Computed values

According to HSE06, Na2Cu(C3H2O3N3)4·6H2O [P-1] has a computed band gap E_g of 4.53 eV.
According to HSE06, Cs8Mg4MoO4(SeO4)7·24H2O [P1] has a computed band gap E_g of 6.24 eV.
At the r2SCAN+rVV10 level, Ta8NaCs15I48 [Cm] shows a computed band gap E_g of 0.23 eV.
At the HSE06 with spin-orbit coupling level, BiAs [R3m] shows a computed band gap E_g of 0.00 eV.
At the HSE06 level, InBaP [Pnma] shows a computed band gap E_g of 0.00 eV.
At the r2SCAN+rVV10 level, Ga3RuY [Pm-3m] shows a computed band gap E_g of 0.00 eV.
According to HSE06, huntite-type LaFe3B4O12 has a computed band gap E_g of 3.70 eV.
According to HSE06, FeNi15Si8O32 [C2/m] has a computed band gap E_g of 3.31 eV.
According to DD-r2SCANH with spin-orbit coupling, Cu2AgPS4 [Pmn21] has a computed band gap E_g of 2.46 eV.
At the HSE06 level, KSrVO4 [Pnma] shows a computed band gap E_g of 5.52 eV.
According to r2SCAN, CaNi2Al [P63/mmc] has a computed band gap E_g of 0.00 eV.
At the HSE06 level, CrBi14O24 [P1] shows a computed band gap E_g of 3.22 eV.